1. clean GaAs (111)A substrate with the (2×2) surface structure, neutral O atom on As's site, 1.66 nm² supercell: r2SCAN+rVV10 average bond length between an O atom in the sixth atomic layer and its host neighbors 1.98 Å